Simulation summary

1. A15 Mo$_3$Al, In on the Al site (In$_{Al}$), 25% In doping: PBEsol+DMFT largest lasting moment of a d shell in the paramagnet 0.070 μB, largest instantaneous moment of a d shell 1.760 μB
2. Ta$_7$W [P$\bar{4}$m2]: PET-OMAD-S (machine-learned potential) transverse speed of sound in a polycrystal 1.968 km/s, elastic Debye temperature 252.7 K
3. ordered PbSe$_{0.5}$Te$_{0.5}$ (100) surface [Pmn2$_1$], film thickness 11.4 Å: HISS electron affinity 4.0 eV
4. CaScTaIr$_2$ [I$\bar{4}$m2]: DFT-LDA density of states within about 0.2 eV of the Fermi level 0.719 states/eV per atom